DFT (r2SCAN) gives an O atom (bonded to 1 In, 2 Ga and 1 Zn; 2.82 Å from the defect) at interstitial H (charge -1; as H on metal; nearest metals Ga at 1.6 Å, Zn at 2.5 Å, Zn at 2.8 Å, Ga at 3.1 Å and Ga at 3.2 Å) in amorphous InGaZnO4 (cooled at 270 K/ps) (remark: not checked against measurements; a learned potential made the glass; usually not the lowest form at this charge; without the cell's charged background, about 0.2 eV higher per unit of positive charge; with the core hole its sign may differ) an initial-state O 1s core-level shift (CLS) from the mean O binding energy in the defect-free film of 0.06 eV and an initial-state chemical shift of the O 1s XPS binding energy from the same atom's defect-free value of -0.02 eV.